First-principles data

TiN(111), with a full layer of O in the places of the next N, and H on one O in three, F atom (in HF, which has no bond to the surface; bonded to H; donating an H bond to O) of reacted hexafluorobutadiene (split into C4HF5 (with H from the slab, with no bond to the surface) and HF (with H from the slab, with no bond to the surface)), coverage 1.08 per nm²
functional: r2SCAN+rVV10
remark: an idealized termination; other products may be lower
length of the F–H bond: 0.94 Å
H···A contact length of the donated hydrogen bond (A = O): 1.67 Å
vertical position with respect to the top non-H surface atom prior to adsorption: 2.4 Å

monoclinic ZrO2(-111) with a bridging hydroxyl coverage of 4.5 OH/nm², reaction O-Zr(NMe2)3* + O3 → O-Zr(NMe2)2(NMeCH2-OOOH)* (oxidant's insertion; following O-H* + Zr(NMe2)4 → O-Zr(NMe2)3* + HNMe2; the grafted Zr is bonded to two O of the surface), 1.33 nm² slab cell
functional: transition-state theory on ωB97M-V//r2SCAN+rVV10
remark: not checked against measurements; a higher saddle may lie on the way; a lower path may exist; one determinant describes ozone poorly
log₁₀ of the rate of crossing the barrier from the gas, per free site, in s⁻¹, at p = 1 Torr and T = 300 °C: 1.6
log₁₀ of the rate of crossing the barrier from the gas, per free site, in s⁻¹, at p = 1 Torr and T = 400 °C: 1.8

free-standing 2H-WSe2 monolayer with Ru at the W site
functional: HSE06
remark: a hybrid suits the metal reservoir poorly; not checked against measurements
E_f(q = 0), μ_Ru = μ(hcp Ru), μ_W = μ(bcc W): 1.83 eV

CHF3 adsorbed on amorphous SiO2 with 4.1 OH per nm², coverage 0.69 per nm², intact
functional: r2SCAN+rVV10
remark: one small patch, and a learned potential made the glass; the surface is metastable, as it has a lower form
substrate deformation energy E_def,sub: 0.02 eV
deformation energy of the adsorbate: 0.00 eV
ΔE_int of the deformed adsorbate and slab: -0.44 eV
nonlocal correlation contribution to the adsorption energy (dispersion): -0.23 eV
zero-point vibrational energy difference upon adsorption: 0.01 eV
highest adsorbate harmonic frequency: 3112 cm^-1

amorphous InGaZnO4 with an amorphous SiO2 overlayer, O atom (bonded to 1 Si at 1.67 Å and 2 In at 2.09 to 2.19 Å; 2.9 Å from the defect's centre; 1.2 Å into the amorphous InGaZnO4 from the interface) at an O vacancy with added F (charge +1; 1.3 Å into the amorphous InGaZnO4 from the interface) in a stack
functional: r2SCAN ΔSCF on HSE06 geometries
remark: atoms' shifts narrowly missed their lab check; one small model of the interface; includes a wider rearrangement of the stack
O 1s XPS peak shift toward higher binding energy from the average position inside the amorphous InGaZnO4 before the defect is introduced: 0.75 eV

O vacancy near the interface of La-doped HfO2/SiO2 on Si(001), 0.2 Å into the amorphous HfO2 from interface 2, the first interface of SiO2 with HfO2, total charge 0, reaction: the O vacancy + H2 → 2 H on its cations
functional: r2SCAN+rVV10 + transition-state theory with a kT/h prefactor
remark: one path at one site in one model; the bonds that change differ from those named; not checked against measurements
common logarithm of the forward rate coefficient in s⁻¹, with zero-point correction, at 125 °C: 10.9
common logarithm of the forward rate coefficient in s⁻¹, with zero-point correction, at 400 °C: 12.0
log10 of the backward rate constant in s⁻¹, including ZPE correction, at 125 °C: 6.4
log10 of the backward rate constant in s⁻¹, including ZPE correction, at 400 °C: 9.3

the gas-phase reaction BiEt3 → BiHEt2 + C2H4
functional: PBE0-D3(BJ)
size of the imaginary frequency along the reaction coordinate at the transition state: 725 cm^-1
transition-state C-H bond length (bond being broken): 1.349 Å
transition-state Bi-C bond length (bond being broken): 3.030 Å
transition-state Bi-H bond length (bond being formed): 2.031 Å

adsorbate-free AlN(10-10), recoil ejection of N from the surface, outward normal impulse on the nitrogen atom, bound to the surface via 4 aluminum neighbors and recessed 0.84 Å from the highest atom, recoil energy 12.51 eV, one trajectory in a 0.93 nm² cell at 0 K
functional: r2SCAN molecular dynamics
strongest attractive force pulling the nitrogen atom back towards the surface: 5.83 eV/Å
height of the N atom above its initial position when the force peaks: 1.78 Å
angle between the flight direction and the surface normal as the N comes clear: 32 degrees
in-plane Ek of the N recoil as it escapes the surface: 0.15 eV
total kinetic energy of the slab atoms at the moment the N comes clear: 1.35 eV
Δr_max of the slab atoms as the ejected N comes clear: 0.54 Å

MoO2(acac)2 adsorbed on Mo(111), acac: acetylacetonate
functional: detailed balance with unit sticking on rev-vdW-DF2
remark: this method missed its lab check on binding energies; some starts fell apart, so it may be short-lived
common logarithm of the desorption rate coefficient k_des in s⁻¹ at 200 °C: -52.0
common logarithm of the desorption rate coefficient k_des in s⁻¹ at 300 °C: -39.0
common logarithm of the desorption rate coefficient k_des in s⁻¹ at 400 °C: -29.9

zinc-blende SiGe (No. 216), H_i–B_Ge, ordered alloy, q = 0, C3v
functional: r2SCAN
d(H–B) at the defect (64-atom host supercell, 1 k-point): 1.351 Å
total spin moment m_spin: 0 μB

solid W(C4H6F3O)4O (C4H6F3O has SMILES CC(C)([O-])C(F)(F)F), molecular crystal, SG C2/c, 2 f.u./primitive cell
functional: rev-vdW-DF2
remark: this method missed its lab check on differences between like compounds; this functional's sublimation energies depend on the pseudopotentials
electronic energy change on sublimation (no vibrational terms): 127.2 kJ mol⁻¹
subl. enthalpy (298 K): 123.1 kJ mol⁻¹
E(unrelaxed isolated molecule) − E(crystal per molecule): 133.6 kJ mol⁻¹
molecular relaxation energy (gas-phase minimum minus isolated molecule at its crystal geometry): -6.4 kJ mol⁻¹

NH3* on W(110), simulation cell of 1.14 nm² in the surface plane
functional: harmonic free energies on RPBE//rev-vdW-DF2
remark: rough, and ignores reactions
equilibrium surface coverage at 200 °C under 10 Pa of NH3: 0.0 per nm²
equilibrium surface coverage at 300 °C under 10 Pa of NH3: 0.0 per nm²
equilibrium surface coverage at 400 °C under 10 Pa of NH3: 0.0 per nm²

InGaZnO4 (No. 10), v_In–Hf_In, Ga and Zn ordered in rows, charge -1, spin 1/2, on the In site with 6 O at a mean 2.19 Å and the In site with 6 O at a mean 2.19 Å, about C1 symmetry, nucleus: Zn with 5 O at 1.97 to 2.20 Å, 2.02 Å from the atom with the most spin
functional: HSE06
remark: the isotropic part lacks core polarization
zinc-67 hyperfine interaction along the principal axis of weakest coupling: -13.7 MHz
middle ⁶⁷Zn A-tensor principal value (ordered by magnitude): -19.4 MHz
largest-magnitude principal value of the ⁶⁷Zn hyperfine tensor: -19.9 MHz

c-Si, F_i–Zn_Si, charge +1, spin 1, about Cs symmetry, nucleus: Si with 3 Si at 2.32 to 2.34 Å and 1 Zn at 2.42 Å, 4.2 Å from the atom with the most spin, mean of 2 alike
functional: HSE06
remark: the ground state is unsure; not fully relaxed; sensitive to the k-mesh; the isotropic part lacks core polarization
²⁹Si isotropic hyperfine coupling constant: -21.5 MHz
²⁹Si anisotropic hyperfine parameter b (with A∥ = a + 2b): -16.3 MHz

subsurface interstitial N under the Rh(100) surface, 1.7 N atoms/nm², most stable site 2.15 to 4.3 Å deep
functional: rev-vdW-DF2
maximum displacement of the host atoms: 0.17 Å
elastic energy of the host crystal: 0.64 eV

gas-phase dissociative electron attachment e⁻ + MoO2Cl2(OMe2) → MoO2Cl2⁻ + Me2O
functional: r2SCAN-D4//ωB97X-D3(BJ)
remark: not checked against measurements
minimum energy thermochemically required for the reaction at 0 K: -1.97 eV

Si(nPr)Cl3 adsorbed on amorphous Si2N2O with 1.7 NH2, 3.4 OH and 3.4 NH per nm², coverage 0.85 per nm², intact
functional: r2SCAN+rVV10
remark: one small patch, and a learned potential made the glass; the surface is metastable, as it has a lower form
substrate deformation energy E_def,sub: 0.02 eV
deformation energy of the adsorbate: 0.01 eV
ΔE_int of the deformed adsorbate and slab: -0.67 eV
nonlocal correlation contribution to the adsorption energy (dispersion): -0.42 eV

removal of one neutral oxygen atom from gaseous CrOF3⁻ to leave CrF3⁻
functional: ωB97M-V//ωB97X-D3(BJ)
remark: not checked against measurements; unsure, as CCSD(T) disagrees; the double hybrid and the other functionals disagree
energy of dissociation at 0 K: 5.04 eV

the gas-phase reaction SiBr(CH3)3 → Si(CH2)(CH3)2 + HBr
functional: ωB97M(2)//PBE0-D3(BJ)
remark: not checked against measurements
ΔH_298K of reaction: 324.3 kJ mol⁻¹

the gas-phase dissociation In(CH2SiMe3)Cl2⁺ → In(CH2SiMe3)Cl⁺ + Cl
functional: ωB97M-V//ωB97X-D3(BJ)
remark: not checked against measurements
energy of dissociation at 0 K: 1.40 eV

Si–N bond cleavage by aqueous NH2O⁻ in the silicon nitride cluster model Si(NH2)3-NHSiH3, associative attack at 1 molar etchant, with 3 more water molecules included explicitly
functional: B3LYP-D4/C-PCM
remark: this method missed its lab check; ωB97M-V's Si-N barriers are far below those from measured etch rates
Gibbs free energy increase at 25 °C between the two points that define the ωB97M-V barrier: 73.9 kJ mol⁻¹

gas-phase dissociative electron attachment e⁻ + AlMe2(OAc) → AlMe(OAc) + CH3⁻
functional: PBE0-D3(BJ)//ωB97X-D3(BJ)
remark: not checked against measurements
minimum energy thermochemically required for the reaction at 0 K: 3.62 eV

the transition state of the gas-phase reaction MoOF4 + Si(OCH3)(OSiH3)3 → MoO(CH3O)F3 + SiF(OSiH3)3, singlet path; second reactant: a molecular model of a methoxy group; surface modeled: silica
functional: ωB97X-D3(BJ)
Si-F distance (forming bond): 1.82 Å
Mayer bond index for the forming Si-F bond: 0.58

trilayer MoS2–WS2–MoS2 stacked AbA–BcB–AbA from the bottom up, stacking sequence read from the bottom up, capital letters denote anions, lattice-matched by strain
functional: rev-vdW-DF2
remark: not checked against measurements
computed band gap Eg: 1.04 eV

[Hf(C2O4)2(H2O)4] in water, square antiprismatic, singlet, ligand bound by 4 carboxyl O; ligand, in any protonation state: oxalate
functional: ωB97M-V/SMD//B3LYP-D4 with 12 explicit outer waters
sum of IAO charges on the outer-shell water molecules: 0.42 e

Pd(111) substrate with a pseudomorphic Pt coating
functional: rev-vdW-DF2
remark: the same calculation in r2SCAN+rVV10 missed its lab check on wetting; the program warned about an electronic state
adsorption energy per atom of the first monolayer, free-atom reference (positive = exothermic): 5.92 eV

intact Zn–O bond near the amorphous HfO2/amorphous In3GaZn2O8 interface, 0.9 Å into the amorphous HfO2 from interface 1, total charge 0, reaction: among the atoms of Zn-O + HF, a step that breaks O-H and Hf-O and forms Zn-O, O-Hf and O-H
functional: r2SCAN+rVV10
remark: one path at one site in one model; not checked against measurements
energy change from the isolated neutral site and gaseous HF to the initial state: -1.19 eV
energy of the reaction-path end point relative to the neutral site and HF at infinite separation: -1.74 eV

clean α-Al2O3(0001) surface, Si atom (in C2H6FSi; bonded to F and 2 C, and to O of the surface) of reacted SiMe3F (split into C2H6FSi (on Al and O) and CH3 (on Al)), 0.73 nm⁻² coverage
functional: r2SCAN on r2SCAN+rVV10 geometries
remark: other products may be lower
initial-state Bader charge of Si (no core hole): 2.96 e
final-state partial charge on Si from Bader analysis, including the charge of the core hole: 2.37 e
increase in the adsorbate's Bader electron population with the core hole (an overestimate of the charge transfer): 0.28

a shorted capacitor of wurtzite AlN (0001) between Mo(110) electrodes, 8 cation planes thick, bcc Mo strained to fit the film, abrupt single-domain model, polarized from bottom to top, with one N moved from the film's outermost layer into the electrode at the bottom interface, one per 42 Å², neutral cell, planes counted from the interface that the polarization points away from
functional: r2SCAN+rVV10
remark: not checked against measurements
local band energy relative to EF in cation plane 1, with the defect minus without: -0.22 eV
local band energy relative to EF in cation plane 2, with the defect minus without: -0.05 eV
local band energy relative to EF in cation plane 3, with the defect minus without: -0.03 eV
local band energy relative to EF in cation plane 4, with the defect minus without: -0.03 eV
local band energy relative to EF in cation plane 5, with the defect minus without: -0.03 eV
local band energy relative to EF in cation plane 6, with the defect minus without: -0.03 eV

adsorbed O2 on β-Si3N4(0001) terminated with 6.0 F plus 6.0 NH per nm², 0.67 intact molecules per nm²
functional: rev-vdW-DF2//r2SCAN+rVV10
remark: not checked against measurements
adsorption energy (negative if bound): -0.12 eV

Al(acac) adsorbed on Al-terminated RuAl(100), acac: acetylacetonate
functional: rev-vdW-DF2
sum of net atomic Bader charges over the adsorbate: -1.73 e
work function change upon adsorption at one adsorbate per 1.07 nm²: 0.29 eV
largest harmonic frequency of the adsorbed species: 3048 cm^-1

gas-phase bond fission of CF2I2 yielding CFI2 + F
functional: r2SCAN-D4//ωB97X-D3(BJ)
remark: not checked against measurements
bond dissociation energy (BDE) at 0 K: 4.59 eV